| Formula | Space group | Case | Method | Remark | Result |
|---|---|---|---|---|---|
| Mg2ZnSeS2 | Cmc21 | - | DFT (r2SCAN) | - | shear modulus 23 GPa; Young's modulus E 61 GPa |
| W(110) on top of zircon-type HfSiO4(100) | - | - | r2SCAN+rVV10 | this method failed a lab check: a work of adhesion's change between two substrates | work of separation 1.52 J m-2; work of adhesion (capped at twice the metal surface energy) 1.52 J m-2; Young's contact angle 128 ° |
| cubic NaCl(110) deposited on rhombohedral Y6WO12(11-20) | - | - | r2SCAN+rVV10 with HSE06 band edges | - | VBO (NaCl − Y6WO12) -1.12 eV; CBO (NaCl − Y6WO12) 1.14 eV |
| junction between In0.25Ga0.75As0.75Sb0.25 and Al0.5Ga0.5As0.375Sb0.625, (001) orientation, at the in-plane lattice constant of InP | - | - | HSE06 with spin–orbit coupling | - | CBO (Al0.5Ga0.5As0.375Sb0.625 − In0.25Ga0.75As0.75Sb0.25) 0.811 eV; VBO (In0.25Ga0.75As0.75Sb0.25 − Al0.5Ga0.5As0.375Sb0.625) -0.00203 eV; calculated bandgap of In0.25Ga0.75As0.75Sb0.25 0.534 eV; calculated bandgap of Al0.5Ga0.5As0.375Sb0.625 1.34 eV |
| hexagonal Hf6NiGe2 | P-62m, No. 189 | - | DFT (r2SCAN) | - | cell volume per atom 18.9 Å^3/atom |
| tetragonal Ca3ZnZr2Ti2O12 | P4_2, No. 77 | - | DFT (r2SCAN) | - | ρ 4.65 g/cm3; cohesive energy 6.43 eV atom⁻¹ |
| Ge(100) with a RuO2 overlayer | - | - | r2SCAN with HSE06 band edges | this method failed a lab check: a barrier's change between two nitrides or other such compounds on Si or Ge | electron Schottky barrier 0.244 eV; hole Schottky barrier 0.409 eV |
| TiO2(100) [P4_2/mnm] deposited on rhombohedral LaAlO3(11-20) | - | - | r2SCAN+rVV10 with HSE06 band edges | - | VBO (TiO2 − LaAlO3) -0.0825 eV; CBO (TiO2 − LaAlO3) -1.95 eV |
| fcc Cu(111)/η′-Cu6Sn5(110) interface | - | - | r2SCAN+rVV10 | - | work of separation 2.29 J m-2; closest atomic contact across the interface 2.31 Å; ΔΦ (Cu relative to Cu6Sn5) 0.523 eV |
| HfN on Si(111) | - | - | r2SCAN with HSE06 band edges | this method failed a lab check: a barrier's change between two nitrides or other such compounds on Si or Ge | electron Schottky barrier 0.862 eV; hole Schottky barrier 0.257 eV |
| Hg4InGa7O16 | C2/m | - | hybrid DFT (HSE06) | - | calculated energy band gap 2.09 eV |
| R-3m CdCl2(0001) on P-3m1 Pr2O3(0001) | - | - | r2SCAN+rVV10 | - | work of separation 0.389 J m-2; closest atomic contact across the interface 3.23 Å; interface dipole Δ -0.295 eV |
| tetragonal ZnBe3O4 | I-42m, No. 121 | (102) facet | DFT (r2SCAN) | - | ionization potential 6.73 eV |
| Pm-3m Ti3AlC(110) on R-3c Al2O3(0001) | - | - | r2SCAN+rVV10 | this method failed a lab check: work of separation | work of separation 3.27 J m-2 |
| trigonal La2O3(01-11) deposited on α-GaGeTe(0001), coincidence cell 2 | - | - | r2SCAN+rVV10 with HSE06 band edges | - | VBO (La2O3 − GaGeTe) -1.38 eV; CBO (La2O3 − GaGeTe) 3.09 eV |
| YMgIr | P-62m | - | DFT (r2SCAN) | - | ρ 8.27 g/cm3; energy above the convex hull of competing phases 8 meV atom⁻¹; cohesive energy 5.02 eV atom⁻¹; electronic density of states at the Fermi level N(E_F) 0.43 per eV per atom |
| hexagonal YMgPt | P-62m, No. 189 | (20-21) facet | DFT (r2SCAN) | - | surface energy per unit area 1.20 J m-2 |
| Y2CTe | P63/mmc | - | r2SCAN+rVV10 | - | cell volume per atom 22.2 Å^3/atom |
| I4/mmm In(101) on F-43m GaSb(111)A | - | - | r2SCAN+rVV10 | this method failed a lab check: work of separation | work of separation 1.07 J m-2 |
| amorphous La2Si2O7 on GaN | - | - | r2SCAN with hybrid band edges | a learned potential made the glass; this method failed a lab check: barrier for electrons | CBO (La2Si2O7 − GaN) 2.63 eV |
| Fm-3m CaF2(110) on Cmc21 Bi2GeO5(100) | - | - | r2SCAN+rVV10 with HSE06 band edges | - | VBO (CaF2 − Bi2GeO5) -2.59 eV; CBO (CaF2 − Bi2GeO5) 3.37 eV |
| Fm-3m YN(100) on Fm-3m LiCl(100) | - | - | r2SCAN+rVV10 with HSE06 band edges | - | VBO (YN − LiCl) 2.11 eV; CBO (YN − LiCl) -4.72 eV |
| junction between AlGaN (37.5% Al) and GaN, (0001) orientation, at the in-plane lattice constant of Al0.0625Ga0.9375N | - | - | HSE06 with spin–orbit coupling | this method failed a lab check: barrier for holes | VBO (Al0.375Ga0.625N − GaN) -0.254 eV |
| rutile RuO2(100)/cubic Bi2Sn2O7(110) interface | - | - | r2SCAN+rVV10 | - | closest atomic contact across the interface 1.98 Å; interface dipole Δ 0.727 eV |